First-principles data

Within HISS, an ultrathin sheet of F8 Hf1 Sn2 (C2/m) (N = 2 layers) is found to have an electron affinity (EA) of 1.55 eV.